DFT results

AlN(0001) with 0.75 ML NH$_2$ and 0.25 ML NH$_3$ on top Al sites, recoil ejection of NH3 from the surface, 1.00 nm² cell, 0 K, one simulation of a 2.618 eV kick along the outward normal to the whole NH$_3$ unit, which is anchored by 1 N-Al bond and whose N sits 0.61 Å below the top atom by r2SCAN molecular dynamics (remark: may be off, as the trajectory didn't conserve energy well) → atomic-sphere magnetic moment of the NH$_3$ group at t = 154.3 fs 0.00 μ_B